{"compound": "Al2Sc2YN5", "space_group": "#166", "method": "DFT (PBEsol)", "theoretical bandgap energy [eV]": 0.32}
{"compound": "A-lanthanum(III) oxide", "experiment": "band gap = 5.5 eV", "method": "rSCAN", "theoretical bandgap energy [eV]": 4.26}
{"compound": "MoHfC2", "space_group": "#123", "method": "DFT (LDA)", "theoretical bandgap energy [eV]": 0.00}
{"compound": "HfCo2Si2", "space_group": "#139", "system": "-1.2% biaxial strain parallel to (001)", "method": "LDA (VWN)", "theoretical bandgap energy [eV]": 0.00}
{"compound": "Hf3SnS8", "system": "sheet", "method": "DFT (r2SCAN)", "theoretical bandgap energy [eV]": 0.52}
{"compound": "copper indium oxide", "space_group": "#166", "system": "lattice fixed to that of CuRhO2", "method": "DFT (PBE)", "theoretical bandgap energy [eV]": 0.69}
{"compound": "AlIn2NP2", "space_group": "#156", "method": "DFT (PBEsol)", "theoretical bandgap energy [eV]": 0.00}
{"compound": "ZrHfCo4Si4", "space_group": "#65", "system": "+3% (001) biaxial strain, out-of-plane dimension fixed", "method": "DFT (PBE)", "theoretical bandgap energy [eV]": 0.00}
{"compound": "InScO3", "space_group": "#194", "method": "HSEsol", "theoretical bandgap energy [eV]": 3.60}
{"compound": "hexagonal zinc(II) selenide", "system": "+2% biaxial strain parallel to (0001)", "experiment": "unstrained ZnSe (wurtzite, P63mc): band gap = 2.8 eV (0 K, direct)", "method": "PBEsol+D3", "theoretical bandgap energy [eV]": 1.38}
{"compound": "AlGaPSb", "space_group": "#160", "system": "+3% biaxial strain parallel to (10-10)", "method": "DFT (PBE)", "theoretical bandgap energy [eV]": 0.00}
{"compound": "Sn2SiGeO8", "space_group": "#1", "system": "+1.6% (010) biaxial strain, out-of-plane dimension fixed", "method": "PBE0", "theoretical bandgap energy [eV]": 5.00}
{"compound": "PtPdSi2", "space_group": "Pmn21", "system": "-3% biaxial strain in the (001) plane", "method": "DFT (PBEsol)", "theoretical bandgap energy [eV]": 0.00}
{"compound": "InLiBr4", "space_group": "#65", "method": "LDA (VWN)", "theoretical bandgap energy [eV]": 1.27}
{"compound": "Sr2InVO6", "space_group": "Fm-3m", "method": "hybrid DFT (HSE06)", "theoretical bandgap energy [eV]": 3.11}
{"compound": "Zn2Hg2SeSTe2", "space_group": "#156", "method": "PBE+D4", "theoretical bandgap energy [eV]": 0.00}